DFT results

When BaVSe₄ in Pna2₁ is calculated with r²SCAN, the theoretical least direct gap is 0.56 eV.
We ran r2SCAN+rVV10 on Ru₂O₂(SO₄) in P2/c and found that its theoretical least direct gap is 1.07 eV.